First-principles data

r2SCAN meta-GGA gives the point defect Pt_Ta in L12 Co3Ta in Pm-3m (1 in 8) a lattice constant a of 3.622 Å, a mean distance from the doped site to its 12 nearest neighbours of 2.531 Å and a change in volume per atom of 1.861 %.

r2SCAN meta-GGA predicts that the point defect Cd_Ca in orthorhombic dicalcium cuprate in Immm (1 in 10) has a lattice constant a of 3.240 Å, a lattice constant b of 3.784 Å, a lattice constant c of 12.10 Å, a mean distance from the doped site to its 7 nearest neighbours of 2.453 Å and a change in volume per atom of -0.289 %.

r2SCAN meta-GGA predicts that rhombohedral Ge3Si8Sn3 in R3m has a lattice constant a of 4.054 Å and a lattice constant c of 69.71 Å.

r2SCAN meta-GGA predicts that the point defect Ga_Si (site 5 of 6) in rhombohedral C2Ge5Si6Sn in R3m (1 in 18) has a lattice constant a of 3.757 Å, a lattice constant c of 65.10 Å, a mean distance from the doped site to its 4 nearest neighbours of 2.380 Å and a change in volume per atom of 0.129 %.

HSE06 hybrid DFT gives As substituting for Sb in CsCaSbBr6 in P312 (16.7% As) a lattice constant a of 7.421 Å, a lattice constant c of 8.088 Å, a mean distance from the doped site to its 6 nearest neighbours of 2.660 Å and a change in volume per atom of -0.955 %.

GGA-PBEsol predicts that Ba3Ru2NiO9 in P-3m1 (remark: not the ground state) has a lattice constant a of 5.621 Å and a lattice constant c of 6.890 Å.

r2SCAN meta-GGA predicts that trigonal Al3CuNi in P3m1 has a lattice constant a of 4.064 Å and a lattice constant c of 4.883 Å.

r2SCAN meta-GGA predicts that the point defect Cu_Au (site 1 of 3) in orthorhombic AlAu3Y4 in Pmm2 (1 in 12) has a lattice constant a of 3.773 Å, a lattice constant b of 4.570 Å, a lattice constant c of 11.12 Å, a mean distance from the doped site to its 9 nearest neighbours of 2.977 Å and a change in volume per atom of -0.574 %.

r2SCAN meta-GGA gives tetragonal C3Nb2Ta in P4/nmm a lattice constant a of 3.164 Å, a lattice constant c of 13.44 Å, a density of 9.945 g/cm³, a mean distance to the nearest neighbour of 2.217 Å and a shortest distance between two atoms of 2.188 Å.

HSE06 hybrid DFT gives orthorhombic CaCu2O4 in Pmna a lattice constant a of 5.253 Å, a lattice constant b of 3.990 Å and a lattice constant c of 8.214 Å.

r2SCAN+D3(BJ) gives orthorhombic indium sulfide in Pbam a lattice constant a of 9.564 Å, a lattice constant b of 13.19 Å and a lattice constant c of 3.796 Å.

HSE06 hybrid DFT predicts that the point defect Sc_Y in rhombohedral AlLuO6Y2 in R-3 (1 in 8) has a lattice constant a of 5.584 Å, a lattice constant c of 13.39 Å, a mean distance from the doped site to its 6 nearest neighbours of 2.168 Å and a change in volume per atom of -0.737 %.

HSE06 hybrid DFT gives the point defect Zn_Ga in monoclinic gallium niobate in C2/m (25% Zn) a lattice constant a of 12.65 Å, a lattice constant b of 3.783 Å, a lattice constant c of 6.657 Å, a mean distance from the doped site to its 6 nearest neighbours of 2.131 Å and a change in volume per atom of 1.956 %.

r2SCAN meta-GGA gives the point defect Mn_Ge in pyrochlore indium germanate (1 in 8) a lattice constant a of 9.736 Å, a mean distance from the doped site to its 6 nearest neighbours of 1.886 Å and a change in volume per atom of -0.056 %.

r2SCAN meta-GGA gives the point defect Al_Sn in orthorhombic Ga4O7Sn in Pmn21 (1 in 4) a lattice constant a of 12.92 Å, a lattice constant b of 5.343 Å, a lattice constant c of 5.090 Å, a mean distance from the doped site to its 3 nearest neighbours of 1.780 Å and a change in volume per atom of 0.606 %.

r2SCAN meta-GGA predicts that In5N4P in Cm has a lattice constant a of 6.300 Å, a lattice constant b of 3.636 Å and a lattice constant c of 15.29 Å.